Simulation summary

ωB97X-D3(BJ) predicts that the transition state for the gas-phase silylation reaction RhCl(CO)2 + Si2H6 → Rh(SiH3)(CO)2 + SiH3Cl (via the spin-singlet route) has a Rh-Cl distance (breaking bond) of 2.43 Å, a Rh-Cl Mayer bond order (breaking bond) of 0.50, a Si-Si distance (breaking bond) of 4.10 Å, a Si-Si Mayer bond order (breaking bond) of 0.00, a Rh-Si distance (forming bond) of 2.35 Å and a Rh-Si Mayer bond order (forming bond) of 0.95.

ωB97X-D3(BJ) predicts that gas-phase ligand exchange between RhCl3 and AlH(CH3)2 to form RhHCl2 and Al(CH3)2Cl (remark: a ground state's spin is unsure) has a Rh-Cl distance (reacting bond in the first reactant) of 2.16 Å, a Rh-Cl Mayer bond order (reacting bond in the first reactant) of 1.09 and a Hirshfeld charge on the Rh in the first reactant of 0.47 e.

ωB97X-D3(BJ) predicts that the reactant complex for gas-phase abstraction from RhCl3 by CH3 to give RhCl2 and CH3Cl (total electron spin 1/2) has a Rh-Cl distance (bond that the reaction breaks) of 2.21 Å, a Rh-Cl Mayer bond order (bond that the reaction breaks) of 1.00, a C-Cl distance (bond that the reaction forms) of 3.13 Å and a C-Cl Mayer bond order (bond that the reaction forms) of 0.00.

ωB97X-D3(BJ) predicts that an intermediate of the gas-phase ligand exchange RhCl(CO)2 + SiH2Cl2 → RhH(CO)2 + SiHCl3 (singlet, whose only reacting bonds are the old Rh-Cl and the new Rh-H) has a Rh-Cl distance (bond that the reaction breaks) of 2.32 Å, a Rh-Cl Mayer bond order (bond that the reaction breaks) of 0.92, a Si-H distance (bond that the reaction breaks) of 2.00 Å, a Si-H Mayer bond order (bond that the reaction breaks) of 0.22, a Rh-H distance (bond that the reaction forms) of 1.57 Å and a Rh-H Mayer bond order (bond that the reaction forms) of 0.74.

ωB97X-D3(BJ) predicts that gaseous RhCl⁺ (quartet, cation of: rhodium monochloride) has a Rh-Cl distance of 2.124 Å.

ωB97X-D3(BJ) gives the gas-phase insertion RhCl(PF3)2 + SiH2 → Rh(SiH2Cl)(PF3)2 a Rh-Cl distance (broken bond, in the product) of 3.23 Å, a Rh-Cl Mayer bond order (broken bond, in the product) of 0.10, a Rh-Si distance (new bond in the product) of 2.24 Å, a Rh-Si Mayer bond order (new bond in the product) of 1.06, a Si-Cl distance (new bond in the product) of 2.07 Å and a Si-Cl Mayer bond order (new bond in the product) of 1.08.

ωB97X-D3(BJ) predicts that the reactant complex of the gas-phase protolysis RhCl(PF3)2 + CH3OH → Rh(CH3O)(PF3)2 + HCl (singlet) has a Rh-Cl distance (bond that the reaction breaks) of 2.32 Å, a Rh-Cl Mayer bond order (bond that the reaction breaks) of 0.73, a H-O distance (bond that the reaction breaks) of 0.98 Å, a H-O Mayer bond order (bond that the reaction breaks) of 0.91, a Rh-O distance (bond that the reaction forms) of 2.16 Å and a Rh-O Mayer bond order (bond that the reaction forms) of 0.33.

ωB97X-D3(BJ) gives the gas-phase abstraction RhCl(CO)2 + H → Rh(CO)2 + HCl a Rh-Cl distance (reacting bond in the first reactant) of 2.24 Å, a Rh-Cl Mayer bond order (reacting bond in the first reactant) of 0.84 and a Hirshfeld charge on the Rh in the first reactant of 0.27 e.

ωB97X-D3(BJ) predicts that the transition state of the gas-phase ligand exchange RhCl3 + BH3 → RhHCl2 + BH2Cl (singlet path, step 2 of 2) has a Rh-Cl distance (bond that the reaction breaks) of 2.29 Å, a Rh-Cl Mayer bond order (bond that the reaction breaks) of 0.67, a B-H distance (bond that the reaction breaks) of 1.36 Å, a B-H Mayer bond order (bond that the reaction breaks) of 0.58, a Rh-H distance (bond that the reaction forms) of 1.72 Å and a Rh-H Mayer bond order (bond that the reaction forms) of 0.37.